Calculated properties

compound & system & method & remark & result \\
\hline
the gas-phase dissociative ionization e⁻ + ScCl3(PH3) → ScCl2(PH3) + Cl⁺ + 2 e⁻ & - & r2SCAN-D4//ωB97X-D3(BJ) & not checked against measurements & thermochemical threshold energy at 0 K 18.31 eV \\
dimerized (100) face of Si$_{0.5}$Ge$_{0.5}$ (2×1 reconstruction, every dimer atom singly H-terminated) & reaction Ge-H* + HfCl4 → Ge-Cl* + HfHCl3, 1.22 nm² supercell, gas pressure 10 Pa & transition-state theory on r2SCAN+rVV10 & this method missed its lab check on sticking probabilities; one random arrangement of the alloy; with estimated vibrations & log10 of the prefactor of the reaction from the adsorbed state in s⁻¹ (250 °C) 12.2; log10 of the rate constant of the reaction from the adsorbed state in s⁻¹ (250 °C) 0.6 \\
low-density amorphous InGaZnO$_{4}$ (5.53 g/cm³) & Zn atom (bonded to 4 O at 1.95 to 2.01 Å), undefected host, quenched structure no. 6 & r2SCAN with semicore states & such values missed their lab check; a learned potential made the glass & quadrupole coupling C_Q of ⁶⁷Zn 15.8 MHz \\
the reaction Pt(MeCp)(CH3)3* → Pt(MeCp)(CH2)(CH3)2* + H* on Pt(111) & - & RPBE//rev-vdW-DF2 & the reactant is unbound in this method, so this means little & activation barrier from the adsorbed reactant 0.78 eV \\